Relaxed structures from a DFT study of F on O's site next to Li on Be's site in BeO (P63mc)

They can include metastable forms and reference structures, such as a clean host or a free molecule. Learned potentials proposed many of the starting structures, and made any amorphous part.

A periodic cell (Be149FLiO149), relaxed in r2SCAN:
300
Lattice="13.4541 0 0 -6.727 11.6516 0 0 0 13.1118" pbc="T T T"
Be -0.008 1.533 0.004
Be 2.699 1.542 0.002
Be 5.388 1.548 0.004
Be 8.072 1.554 0.001
Be 10.761 1.552 0.002
Be 1.338 3.749 0.045
Be -1.358 3.877 0.009
Be 9.415 3.883 0.002
Be -2.713 6.218 0.004
Be 8.074 6.215 0.002
Be -0.121 6.276 0.045
Be -4.042 8.546 0.002
Be 6.718 8.54 -0.001
Be -1.352 8.558 0.002
Be -5.383 10.87 0.002
Be -2.693 10.874 0.001
Be -0.002 10.884 0.004
Be 5.383 10.877 0.002
O 1.342 3.883 1.643
O -0.003 6.212 1.643
O -0.001 1.554 1.652
O 2.69 1.554 1.651
O 5.381 1.55 1.655
O 8.072 1.554 1.652
O 10.763 1.554 1.652
O -1.347 3.884 1.654
O 4.038 3.879 1.655
O 6.728 3.883 1.651
O 9.418 3.884 1.652
O -2.691 6.214 1.652
O 5.381 6.212 1.653
O 8.074 6.215 1.653
O -4.036 8.545 1.652
O -1.345 8.544 1.651
O 1.342 8.549 1.655
O 4.033 8.545 1.653
O 6.726 8.544 1.651
O -5.382 10.875 1.652
O -2.692 10.874 1.652
O -0.003 10.877 1.655
O 2.69 10.876 1.651
O 5.383 10.877 1.653
O 2.68 6.208 1.793
Be 1.346 0.774 2.188
Be 4.038 0.776 2.188
Be 6.727 0.777 2.188
Be 9.416 0.775 2.186
Be 12.105 0.773 2.189
Be -0.007 3.103 2.197
Be 2.705 3.109 2.192
Be 5.381 3.109 2.186
Be 8.069 3.107 2.186
Be 10.757 3.104 2.189
Be -1.353 5.434 2.197
Be 1.365 5.449 2.217
Be 4.021 5.446 2.199
Be 6.72 5.439 2.184
Be 9.412 5.437 2.189
Be -2.693 7.77 2.188
Be 0.008 7.779 2.192
Be 2.691 7.751 2.199
Be 5.373 7.763 2.18
Be 8.068 7.768 2.185
Be -4.038 10.098 2.187
Be -1.345 10.101 2.188
Be 1.346 10.097 2.186
Be 4.034 10.092 2.184
Be 6.724 10.095 2.185
O 1.345 0.777 3.837
O 4.035 0.776 3.837
O 6.727 0.777 3.839
O 9.418 0.778 3.837
O 12.108 0.777 3.838
O -0.002 3.105 3.839
O 2.688 3.108 3.84
O 5.383 3.104 3.839
O 8.073 3.107 3.837
O 10.762 3.107 3.838
O -1.349 5.437 3.839
O 6.729 5.437 3.838
O 9.418 5.437 3.838
O -2.692 7.768 3.837
O -0.001 7.766 3.84
O 5.38 7.767 3.839
O 8.072 7.768 3.837
O -4.037 10.098 3.837
O -1.347 10.098 3.837
O 1.343 10.101 3.839
O 4.037 10.101 3.838
O 6.727 10.098 3.837
O 1.327 5.427 3.865
O 4.047 5.43 3.864
O 2.689 7.782 3.864
Be -0.001 1.55 4.372
Be 2.69 1.553 4.371
Be 5.382 1.554 4.371
Be 8.072 1.554 4.371
Be 10.761 1.552 4.372
Be -1.348 3.883 4.374
Be 1.343 3.882 4.382
Be 4.04 3.885 4.378
Be 6.727 3.885 4.37
Be 9.415 3.884 4.372
Be -2.695 6.215 4.372
Be -0.004 6.214 4.382
Be 2.693 6.216 4.366
Be 5.383 6.213 4.376
Be 8.07 6.214 4.37
Be -4.039 8.545 4.371
Be -1.346 8.545 4.371
Be 1.348 8.548 4.378
Be 4.036 8.547 4.376
Be 6.724 8.543 4.369
Be -5.383 10.873 4.371
Be -2.692 10.875 4.371
Be 0 10.876 4.371
Be 2.691 10.875 4.37
Be 5.38 10.873 4.37
O -0.001 1.553 6.022
O 2.69 1.552 6.022
O 5.381 1.552 6.022
O 8.072 1.554 6.022
O 10.763 1.554 6.022
O -1.347 3.884 6.023
O 1.344 3.881 6.032
O 4.036 3.88 6.029
O 6.728 3.883 6.022
O 9.418 3.884 6.022
O -2.692 6.215 6.022
O -0.004 6.215 6.032
O 2.689 6.214 6.029
O 5.384 6.215 6.028
O 8.073 6.215 6.022
O -4.037 8.545 6.022
O -1.348 8.545 6.022
O 1.342 8.547 6.029
O 4.038 8.547 6.028
O 6.728 8.546 6.021
O -5.382 10.875 6.022
O -2.692 10.875 6.022
O -0.002 10.876 6.022
O 2.69 10.876 6.022
O 5.382 10.876 6.022
Be 1.345 0.775 6.555
Be 4.037 0.776 6.555
Be 6.727 0.777 6.556
Be 9.417 0.776 6.556
Be 12.107 0.775 6.556
Be -0.003 3.104 6.555
Be 2.693 3.104 6.556
Be 5.383 3.106 6.557
Be 8.071 3.107 6.556
Be 10.761 3.106 6.556
Be -1.35 5.437 6.555
Be 1.348 5.439 6.556
Be 4.037 5.438 6.556
Be 6.728 5.437 6.557
Be 9.415 5.438 6.556
Be -2.693 7.769 6.555
Be -0.002 7.772 6.556
Be 2.692 7.769 6.556
Be 5.383 7.769 6.557
Be 8.071 7.768 6.555
Be -4.037 10.098 6.556
Be -1.346 10.099 6.555
Be 1.345 10.101 6.557
Be 4.036 10.099 6.557
Be 6.726 10.097 6.555
O 1.345 0.776 8.207
O 4.035 0.776 8.207
O 6.727 0.777 8.206
O 9.418 0.778 8.207
O 12.108 0.778 8.207
O -0.003 3.105 8.208
O 2.69 3.103 8.205
O 5.384 3.105 8.205
O 8.073 3.107 8.207
O 10.763 3.108 8.208
O -1.349 5.436 8.208
O 1.346 5.438 8.219
O 4.036 5.438 8.21
O 6.73 5.436 8.205
O 9.418 5.437 8.207
O -2.692 7.768 8.207
O -0.005 7.769 8.205
O 2.691 7.768 8.21
O 5.385 7.77 8.203
O 8.073 7.768 8.206
O -4.037 10.098 8.207
O -1.347 10.098 8.207
O 1.345 10.102 8.205
O 4.036 10.102 8.205
O 6.727 10.099 8.206
Be -0.001 1.549 8.739
Be 2.692 1.55 8.74
Be 5.383 1.553 8.741
Be 8.072 1.554 8.742
Be 10.762 1.553 8.741
Be -1.349 3.882 8.739
Be 1.346 3.871 8.72
Be 4.04 3.881 8.738
Be 6.728 3.884 8.742
Be 9.416 3.884 8.741
Be -2.696 6.216 8.739
Be -0.011 6.222 8.72
Be 2.705 6.223 8.742
Be 5.387 6.217 8.74
Be 8.072 6.215 8.741
Be -4.039 8.545 8.741
Be -1.349 8.548 8.74
Be 4.041 8.549 8.74
Be 6.727 8.545 8.742
Be 1.344 8.55 8.738
Be -5.383 10.873 8.741
Be -2.692 10.875 8.74
Be 0 10.877 8.741
Be 2.691 10.876 8.742
Be 5.381 10.874 8.741
O 5.382 1.549 10.389
O 0.001 1.555 10.392
O 2.689 1.552 10.393
O 8.072 1.554 10.392
O 10.764 1.555 10.393
O -1.345 3.885 10.395
O 1.343 3.882 10.387
O 4.037 3.868 10.378
O 6.728 3.883 10.392
O 9.419 3.884 10.393
O -2.69 6.215 10.392
O -0.003 6.214 10.387
O 2.686 6.212 10.417
O 5.393 6.219 10.377
O 8.078 6.216 10.389
O -4.035 8.545 10.392
O -1.348 8.544 10.393
O 6.731 8.547 10.391
O 1.332 8.554 10.378
O 4.046 8.553 10.377
O -5.381 10.876 10.392
O -2.692 10.874 10.392
O -0.004 10.878 10.389
O 2.69 10.877 10.392
O 5.385 10.879 10.39
Be 1.342 5.436 10.757
Be 1.346 0.773 10.927
Be 4.039 0.775 10.925
Be 6.727 0.777 10.927
Be 9.416 0.777 10.928
Be 12.107 0.774 10.926
Be -0.007 3.098 10.92
Be 2.703 3.103 10.919
Be 5.385 3.101 10.929
Be 8.071 3.107 10.928
Be 10.758 3.105 10.927
Be -1.357 5.436 10.92
Be 4.07 5.421 10.946
Be 6.731 5.439 10.93
Be 9.414 5.438 10.926
Be -2.694 7.771 10.927
Be 0.002 7.781 10.919
Be 2.693 7.806 10.946
Be 5.38 7.767 10.927
Be 8.071 7.768 10.927
Be -4.037 10.098 10.927
Be -1.346 10.102 10.925
Be 1.342 10.105 10.929
Be 4.039 10.101 10.93
Be 6.726 10.097 10.927
F 1.214 5.362 12.532
O 4.163 5.354 12.527
O 2.682 7.92 12.527
O 1.345 0.777 12.579
O 4.035 0.774 12.577
O 6.727 0.777 12.578
O 9.419 0.784 12.577
O 12.11 0.781 12.577
O -0.005 3.097 12.58
O 2.683 3.112 12.576
O 5.398 3.077 12.577
O 8.079 3.105 12.577
O 10.765 3.108 12.579
O -1.357 5.439 12.58
O 6.759 5.435 12.576
O 9.422 5.437 12.577
O -2.691 7.768 12.579
O 0 7.759 12.576
O 5.38 7.767 12.573
O 8.074 7.769 12.578
O -4.037 10.098 12.578
O -1.348 10.099 12.577
O 1.328 10.128 12.577
O 4.05 10.128 12.576
O 6.729 10.1 12.578
Be 4.071 3.891 13.109
Be 6.731 3.883 13.109
Li 2.737 6.241 13.11
Be 5.385 6.195 13.101
Be 1.369 8.571 13.109
Be 4.021 8.558 13.101
Be 2.691 10.88 13.109

A periodic cell (Be149FLiO149, charge -2), relaxed in r2SCAN:
300
Lattice="13.4541 0 0 -6.727 11.6516 0 0 0 13.1118" pbc="T T T"
Be -0.006 1.525 0.016
Be 2.682 1.576 0.015
Be 5.377 1.561 0.003
Be 10.768 1.557 0.002
Be -1.306 3.873 0.012
Be 4.016 3.907 0
Be 9.43 3.888 -0.001
Be -5.379 10.868 0.006
Be -2.698 10.891 0.002
Be 5.384 10.876 0.003
Be 0.156 5.801 0.077
Be 1.252 3.864 0.197
O -2.693 6.208 1.648
O 5.38 6.204 1.649
O 8.075 6.211 1.65
O -4.038 8.539 1.65
O 6.726 8.536 1.649
O 1.343 8.55 1.646
O 2.692 10.877 1.649
O -0.02 1.502 1.672
O 2.708 1.508 1.669
O 5.384 1.547 1.658
O 10.761 1.545 1.657
O 8.073 1.554 1.651
O -1.343 3.864 1.675
O 4.034 3.864 1.669
O 6.729 3.88 1.65
O 9.419 3.88 1.652
Be 1.333 5.32 1.679
O -0.057 6.248 1.69
O 4.034 8.54 1.652
O -1.358 8.561 1.654
O -5.383 10.858 1.658
O -2.693 10.869 1.655
O -0.003 10.88 1.651
O 5.378 10.858 1.657
O 1.355 3.672 1.821
O 2.688 6.195 1.796
Be 1.346 0.762 2.196
Be 4.043 0.76 2.191
Be 6.727 0.773 2.183
Be 9.416 0.77 2.182
Be 12.099 0.752 2.194
Be 5.376 3.108 2.184
Be 8.072 3.108 2.181
Be 10.766 3.103 2.189
Be -1.333 5.438 2.203
Be 3.998 5.432 2.202
Be 6.716 5.438 2.176
Be 9.423 5.437 2.178
Be 2.667 7.722 2.185
Be -2.68 7.764 2.174
Be 0.004 7.761 2.165
Be 5.364 7.753 2.171
Be 8.071 7.762 2.178
Be -4.034 10.089 2.184
Be -1.344 10.093 2.179
Be 1.345 10.083 2.171
Be 4.028 10.077 2.179
Be 6.723 10.085 2.184
Be -0.016 3.048 2.256
Be 2.718 3.052 2.251
O 4.043 0.765 3.848
O 6.729 0.776 3.838
O 9.415 0.775 3.838
O 12.1 0.762 3.849
O 5.392 3.098 3.843
O 8.073 3.104 3.836
O 10.753 3.098 3.843
O 6.732 5.433 3.834
O 9.414 5.433 3.834
O -2.694 7.765 3.832
O -0.003 7.774 3.842
O 5.381 7.762 3.833
O 8.072 7.764 3.834
O -4.036 10.093 3.839
O -1.346 10.1 3.837
O 1.343 10.104 3.832
O 4.034 10.096 3.836
O 6.726 10.091 3.839
O 1.345 0.766 3.852
O -0.029 3.073 3.891
O 2.72 3.076 3.893
O -1.361 5.425 3.853
O 4.055 5.418 3.868
O 2.688 7.78 3.858
O 1.332 5.411 3.975
Be 2.658 6.189 4.335
Be -0.006 1.539 4.393
Be 2.696 1.542 4.393
Be 10.759 1.548 4.373
Be 5.384 1.551 4.372
Be 8.072 1.552 4.368
Be -1.351 3.878 4.382
Be 1.344 3.895 4.371
Be 4.043 3.879 4.388
Be 6.727 3.882 4.367
Be 9.416 3.882 4.368
Be -2.689 6.211 4.364
Be 0.026 6.194 4.353
Be 5.376 6.207 4.367
Be 8.071 6.21 4.363
Be -4.035 8.539 4.365
Be -1.339 8.538 4.358
Be 1.344 8.538 4.358
Be 4.026 8.535 4.362
Be 6.721 8.536 4.364
Be -5.383 10.868 4.373
Be -2.687 10.869 4.372
Be 0.001 10.871 4.364
Be 2.687 10.869 4.363
Be 5.375 10.865 4.371
O -0.003 1.538 6.041
O 2.691 1.539 6.041
O 5.382 1.552 6.027
O 8.072 1.555 6.022
O 10.761 1.551 6.026
O -1.354 3.877 6.03
O 4.043 3.876 6.036
O 6.73 3.883 6.022
O 9.415 3.884 6.022
O -2.704 6.219 6.014
O -0.021 6.225 6.037
O 2.705 6.222 6.034
O 5.394 6.218 6.019
O 8.073 6.215 6.017
O -4.04 8.546 6.018
O 6.73 8.545 6.018
O -1.358 8.554 6.011
O 1.343 8.556 6.011
O 4.045 8.552 6.015
O -5.382 10.87 6.027
O -2.694 10.875 6.025
O -0.002 10.879 6.018
O 2.691 10.879 6.017
O 5.383 10.873 6.024
O 1.344 3.859 6.053
Be -1.355 5.439 6.538
Be 1.346 5.44 6.518
Be 4.041 5.44 6.541
Be -2.692 7.77 6.548
Be -0.005 7.778 6.532
Be 2.692 7.772 6.533
Be 5.382 7.769 6.548
Be 1.344 10.1 6.549
Be 1.345 0.772 6.569
Be 4.036 0.776 6.565
Be 6.726 0.777 6.556
Be 9.417 0.776 6.556
Be 12.107 0.773 6.563
Be 0 3.104 6.56
Be 2.688 3.105 6.562
Be 5.382 3.108 6.561
Be 8.071 3.109 6.557
Be 10.761 3.107 6.559
Be 6.728 5.439 6.553
Be 9.416 5.44 6.552
Be 8.072 7.768 6.552
Be -4.037 10.097 6.557
Be -1.348 10.1 6.551
Be 4.036 10.098 6.551
Be 6.726 10.096 6.556
O 1.345 0.779 8.217
O 4.034 0.785 8.214
O 6.726 0.785 8.206
O 9.417 0.784 8.206
O 12.107 0.781 8.211
O -0.006 3.108 8.21
O 2.69 3.11 8.211
O 5.387 3.108 8.208
O 8.073 3.11 8.208
O 10.757 3.106 8.208
O -1.374 5.431 8.172
O 4.06 5.435 8.18
O 6.736 5.438 8.201
O 9.413 5.439 8.202
O 1.345 5.45 8.187
O -2.696 7.773 8.197
O -0.01 7.802 8.164
O 2.697 7.796 8.172
O 5.388 7.775 8.194
O 8.073 7.771 8.203
O -4.038 10.103 8.207
O -1.351 10.114 8.199
O 1.344 10.116 8.195
O 4.039 10.112 8.198
O 6.729 10.102 8.206
Be 5.381 1.56 8.748
Be 8.071 1.558 8.744
Be 10.762 1.558 8.747
Be -1.348 3.89 8.739
Be 1.342 3.894 8.722
Be 4.036 3.889 8.741
Be 6.726 3.888 8.746
Be 9.417 3.887 8.745
Be -2.696 6.219 8.735
Be -0.039 6.245 8.657
Be 2.726 6.241 8.68
Be 5.39 6.22 8.733
Be 8.074 6.216 8.742
Be -4.036 8.548 8.742
Be 6.727 8.548 8.741
Be -1.348 8.559 8.735
Be 1.343 8.555 8.725
Be 4.04 8.556 8.732
Be -5.382 10.88 8.748
Be -2.693 10.884 8.746
Be -0.001 10.881 8.741
Be 2.69 10.88 8.741
Be 5.382 10.88 8.744
Be -0.001 1.561 8.751
Be 2.688 1.567 8.757
O -0.084 6.262 10.242
O 2.757 6.252 10.283
O 0.004 1.563 10.393
O 2.679 1.576 10.404
O 5.378 1.56 10.392
O 8.072 1.561 10.391
O 10.766 1.56 10.394
O -1.346 3.887 10.384
O 1.335 3.931 10.382
O 4.032 3.879 10.377
O 6.728 3.888 10.393
O 9.419 3.888 10.393
O -2.703 6.222 10.382
O 5.41 6.228 10.367
O 8.08 6.219 10.388
O -4.04 8.554 10.388
O -1.37 8.576 10.368
O 1.341 8.565 10.35
O 4.062 8.572 10.363
O 6.736 8.554 10.387
O -5.381 10.883 10.395
O -2.703 10.894 10.39
O -0.006 10.889 10.384
O 2.695 10.887 10.386
O 5.391 10.887 10.388
Be 1.333 5.548 10.637
Be 1.345 0.788 10.94
Be 4.026 0.796 10.936
Be 6.722 0.784 10.931
Be 9.42 0.782 10.931
Be 12.114 0.784 10.933
Be 0.007 3.124 10.949
Be 5.371 3.116 10.938
Be 8.072 3.114 10.931
Be 10.772 3.116 10.936
Be 4.058 5.442 10.92
Be 6.732 5.446 10.931
Be 9.425 5.445 10.931
Be -1.337 5.455 10.901
Be -2.685 7.779 10.925
Be -0.01 7.8 10.944
Be 2.698 7.808 10.931
Be 5.381 7.774 10.922
Be 8.075 7.772 10.927
Be -4.037 10.106 10.93
Be -1.354 10.113 10.931
Be 1.343 10.103 10.929
Be 4.043 10.107 10.93
Be 6.729 10.103 10.93
Be 2.67 3.151 10.963
F 1.265 6.072 12.039
O -1.325 5.413 12.548
O 4.157 5.369 12.506
O -0.028 7.936 12.534
O 2.71 7.967 12.511
O 1.346 0.764 12.589
O 4.025 0.793 12.581
O 6.723 0.796 12.577
O 9.421 0.796 12.577
O 12.106 0.767 12.58
O -0.02 3.031 12.583
O 2.659 3.124 12.603
O 5.388 3.091 12.581
O 8.079 3.113 12.577
O 10.768 3.106 12.583
O 6.763 5.439 12.575
O 9.439 5.441 12.577
O -2.69 7.773 12.571
O 5.388 7.772 12.567
O 8.078 7.769 12.575
O -4.038 10.099 12.578
O -1.371 10.148 12.574
O 4.059 10.142 12.573
O 6.732 10.097 12.578
O 1.341 10.172 12.567
Be 8.072 1.561 13.11
Be 6.722 3.888 13.107
Be -2.642 6.218 13.106
Li 2.676 6.211 13.087
Be 5.37 6.197 13.095
Be 8.088 6.213 13.109
Be -4.027 8.541 13.109
Be 6.721 8.536 13.108
Be -1.325 8.565 13.103
Be 1.337 8.569 13.072
Be 4.019 8.565 13.099
Be -0.006 10.89 13.104
Be 2.693 10.886 13.103

A periodic cell (Be149FLiO149, charge +1, net moment 1 μB), relaxed in HSEsol:
300
Lattice="13.3585 0 0 -6.6792 11.5688 0 0 0 13.0094" pbc="T T T"
Be -0.011 1.516 0
Be 5.35 1.531 0
Be 10.683 1.54 -0.001
Be 1.318 3.706 0.033
Be -1.355 3.846 0.003
Be 9.346 3.855 -0.001
Be -2.701 6.174 0
Be -0.139 6.231 0.033
Be -4.013 8.487 -0.001
Be -5.344 10.792 -0.001
Be -2.676 10.796 -0.001
Be -0.007 10.81 0
O 0 1.543 1.638
O 2.671 1.545 1.637
O 5.343 1.538 1.641
O 8.014 1.543 1.639
O 10.687 1.544 1.638
O 4.014 3.849 1.645
O -1.336 3.857 1.64
O 1.334 3.859 1.627
O 6.681 3.855 1.639
O 9.352 3.857 1.638
O -2.672 6.171 1.638
O 0.001 6.167 1.627
O 5.352 6.168 1.643
O 8.021 6.172 1.64
O -4.007 8.485 1.638
O -1.334 8.483 1.637
O 1.333 8.493 1.645
O 4.01 8.493 1.643
O 6.68 8.484 1.638
O -5.343 10.798 1.638
O -2.673 10.797 1.638
O -0.005 10.801 1.641
O 2.671 10.8 1.639
O 5.347 10.802 1.64
O 2.677 6.174 1.883
Be 1.336 0.765 2.171
Be 4.01 0.767 2.17
Be 6.68 0.772 2.171
Be 9.349 0.774 2.169
Be 12.019 0.77 2.171
Be -0.02 3.068 2.179
Be 2.687 3.073 2.178
Be 5.358 3.07 2.171
Be 8.016 3.083 2.169
Be 10.678 3.08 2.171
Be -1.361 5.391 2.179
Be 1.259 5.355 2.209
Be 4.098 5.352 2.193
Be 6.696 5.397 2.168
Be 9.347 5.397 2.171
Be -2.677 7.717 2.171
Be -0.003 7.733 2.178
Be 5.351 7.717 2.168
Be 8.016 7.715 2.169
Be 2.676 7.815 2.193
Be -4.008 10.026 2.169
Be -1.339 10.032 2.17
Be 1.33 10.047 2.171
Be 4.014 10.043 2.168
Be 6.681 10.027 2.169
O 1.335 0.772 3.806
O 4.007 0.771 3.806
O 6.679 0.772 3.808
O 9.351 0.772 3.806
O 12.023 0.773 3.807
O 0.002 3.086 3.806
O 2.67 3.085 3.808
O 5.343 3.084 3.808
O 8.016 3.085 3.806
O 10.688 3.086 3.806
O -1.335 5.4 3.806
O 1.331 5.396 3.817
O 4.009 5.397 3.819
O 6.68 5.399 3.807
O 9.352 5.399 3.807
O -2.672 7.713 3.806
O -0.001 7.711 3.808
O 2.671 7.716 3.819
O 5.344 7.714 3.808
O 8.015 7.713 3.807
O -4.008 10.027 3.806
O -1.337 10.026 3.806
O 1.335 10.027 3.808
O 4.008 10.028 3.807
O 6.679 10.027 3.807
Be -0.001 1.536 4.34
Be 2.672 1.533 4.339
Be 5.345 1.539 4.339
Be 8.016 1.543 4.338
Be 10.685 1.542 4.339
Be 4.011 3.838 4.348
Be -1.341 3.854 4.341
Be 6.683 3.855 4.34
Be 9.349 3.856 4.339
Be -2.679 6.173 4.34
Be 5.362 6.18 4.347
Be 8.018 6.172 4.339
Be -4.01 8.486 4.338
Be -1.344 8.489 4.339
Be 1.322 8.497 4.348
Be 4.025 8.496 4.347
Be 6.685 8.487 4.338
Be -5.343 10.796 4.338
Be -2.674 10.797 4.338
Be -0.003 10.801 4.339
Be 2.672 10.802 4.34
Be 5.346 10.8 4.339
Be 1.336 3.837 4.353
Be -0.018 6.18 4.353
Be 2.675 6.172 4.362
O 0 1.543 5.974
O 2.671 1.543 5.974
O 5.342 1.542 5.975
O 8.015 1.543 5.975
O 10.686 1.543 5.975
O -1.337 3.856 5.974
O 1.335 3.858 5.981
O 4.007 3.857 5.977
O 6.679 3.856 5.975
O 9.351 3.856 5.975
O -2.672 6.17 5.974
O 0.001 6.17 5.981
O 2.67 6.17 5.983
O 5.342 6.17 5.977
O 8.015 6.17 5.974
O -4.008 8.484 5.974
O -1.337 8.484 5.974
O 1.336 8.484 5.977
O 4.006 8.483 5.977
O 6.679 8.484 5.974
O -5.344 10.798 5.974
O -2.673 10.798 5.974
O -0.001 10.797 5.975
O 2.671 10.798 5.975
O 5.343 10.798 5.974
Be 1.335 0.768 6.505
Be 4.008 0.769 6.505
Be 6.68 0.772 6.505
Be 9.35 0.773 6.506
Be 12.02 0.77 6.505
Be -0.006 3.08 6.504
Be 2.675 3.079 6.506
Be 5.348 3.082 6.507
Be 8.015 3.084 6.506
Be 10.683 3.083 6.505
Be -1.344 5.396 6.504
Be 1.335 5.399 6.514
Be 4.012 5.397 6.513
Be 6.683 5.397 6.507
Be 9.348 5.398 6.505
Be -2.675 7.714 6.505
Be -0.004 7.719 6.506
Be 2.672 7.718 6.513
Be 5.347 7.715 6.508
Be 8.015 7.713 6.505
Be -4.009 10.026 6.505
Be -1.338 10.029 6.505
Be 1.335 10.033 6.507
Be 4.007 10.031 6.507
Be 6.679 10.027 6.505
O 1.335 0.771 8.142
O 4.006 0.77 8.142
O 6.679 0.771 8.141
O 9.35 0.772 8.143
O 12.021 0.771 8.141
O -0.003 3.083 8.141
O 2.671 3.082 8.141
O 5.344 3.084 8.141
O 8.014 3.085 8.143
O 10.686 3.085 8.143
O -1.34 5.398 8.141
O 6.679 5.398 8.142
O 9.35 5.398 8.141
O -2.673 7.713 8.142
O -0.003 7.715 8.141
O 5.343 7.713 8.142
O 8.014 7.713 8.142
O -4.009 10.026 8.142
O -1.338 10.026 8.142
O 1.335 10.027 8.141
O 4.006 10.027 8.142
O 6.679 10.026 8.142
O 1.337 5.4 8.163
O 4.006 5.4 8.151
O 2.671 7.711 8.151
Be -0.003 1.535 8.669
Be 2.672 1.535 8.67
Be 5.344 1.54 8.671
Be 8.014 1.542 8.672
Be 10.684 1.541 8.671
Be 1.335 3.837 8.65
Be -1.342 3.853 8.668
Be 4.012 3.851 8.671
Be 6.68 3.856 8.673
Be 9.348 3.856 8.671
Be -2.68 6.172 8.669
Be -0.018 6.18 8.65
Be 2.686 6.179 8.677
Be 5.35 6.172 8.674
Be 8.014 6.171 8.671
Be -4.011 8.485 8.672
Be -1.342 8.489 8.67
Be 1.333 8.491 8.671
Be 4.013 8.489 8.674
Be 6.68 8.485 8.674
Be -5.345 10.795 8.672
Be -2.674 10.797 8.671
Be -0.002 10.8 8.671
Be 2.671 10.799 8.673
Be 5.344 10.797 8.671
O -0.001 1.541 10.309
O 2.67 1.541 10.312
O 5.343 1.538 10.308
O 8.014 1.542 10.31
O 10.686 1.543 10.31
O 1.331 3.849 10.306
O 4.007 3.843 10.304
O -1.337 3.856 10.312
O 6.679 3.855 10.311
O 9.35 3.856 10.31
O -2.674 6.171 10.309
O -0.009 6.171 10.306
O 5.35 6.172 10.306
O 8.017 6.171 10.308
O -4.008 8.484 10.311
O -1.339 8.483 10.312
O 1.324 8.491 10.304
O 4.012 8.489 10.306
O 6.68 8.484 10.311
O -5.344 10.797 10.311
O -2.674 10.797 10.31
O -0.005 10.8 10.308
O 2.67 10.799 10.311
O 5.345 10.8 10.308
O 2.665 6.167 10.359
Be 1.319 5.389 10.64
Be 1.335 0.765 10.838
Be 4.01 0.767 10.837
Be 6.679 0.771 10.839
Be 9.348 0.772 10.84
Be 12.018 0.767 10.837
Be -0.014 3.07 10.83
Be 2.682 3.075 10.83
Be 5.351 3.075 10.84
Be 8.014 3.083 10.84
Be 10.679 3.081 10.838
Be -1.357 5.394 10.83
Be 6.686 5.398 10.842
Be 9.345 5.398 10.837
Be -2.678 7.715 10.838
Be -0.004 7.727 10.83
Be 5.344 7.713 10.842
Be 8.014 7.713 10.84
Be -4.009 10.026 10.839
Be -1.339 10.031 10.837
Be 1.33 10.038 10.84
Be 4.01 10.034 10.842
Be 6.678 10.025 10.84
Be 4.046 5.376 10.857
Be 2.671 7.757 10.857
O 1.335 0.771 12.48
O 4.007 0.768 12.479
O 6.679 0.771 12.478
O 9.35 0.777 12.479
O 12.021 0.773 12.478
O -0.011 3.069 12.479
O 2.664 3.09 12.48
O 5.36 3.055 12.48
O 8.02 3.082 12.479
O 10.685 3.085 12.479
F 1.185 5.312 12.451
O 4.13 5.315 12.458
O -1.356 5.398 12.479
O 6.709 5.396 12.48
O 9.351 5.398 12.478
O -2.673 7.713 12.48
O 0 7.704 12.48
O 5.34 7.711 12.481
O 8.016 7.714 12.48
O 2.66 7.861 12.458
O -4.008 10.026 12.479
O -1.339 10.028 12.479
O 6.68 10.027 12.48
O 1.317 10.057 12.48
O 4.02 10.054 12.48
Li 2.678 6.174 12.841
Be 2.679 1.523 13.008
Be 8.014 1.543 13.008
Be 4.046 3.842 13.002
Be 6.687 3.852 13.004
Be 5.364 6.156 12.996
Be 8.02 6.172 13.008
Be -1.349 8.5 13.008
Be 1.342 8.525 13.002
Be 4.005 8.509 12.996
Be 6.677 8.483 13.006
Be 2.672 10.807 13.004
Be 5.347 10.802 13.008
